First-principles data

optB88-vdW//r²SCAN+rVV10 gives an inhibitor layer of aniline (bound by aniline → C6H6N* + H*, opening a bond of the surface) on Si0.5Ge0.5(100)-(2×1), with one H on each dimer atom (1.22 nm² cell) (remark: r2SCAN+rVV10 missed its lab check on layers' densities and losses; this layer may not form) a saturation coverage (until sites run out or further molecules gain over 0.5 eV less than the first) of 3.3 molecules per nm².
rev-vdW-DF2//r²SCAN+rVV10 predicts that the reaction Ru(tmm)(CO)3 → Ru(CO)3* + tmm* (Ru(tmm)(CO)3 = tricarbonyl(trimethylenemethane)ruthenium) at a full inhibitor layer of aniline (bound by aniline → C6H6N* + ½ H2; 5.4 per nm²) on Cu(111) (clean surface) (1.48 nm² cell) (remark: not checked against measurements; a structure isn't fully relaxed; a surface atom is drawn up, over an unknown barrier; from a constrained structure, not a true saddle; its electronic state is in doubt) has a transition-state energy (relative to the separated reactants) of 3.15 eV, an activation barrier (from the adsorbed state) of 3.46 eV and a shift of the transition-state energy by the inhibitor (inhibited less uninhibited surface, each at its best site) of 3.15 eV.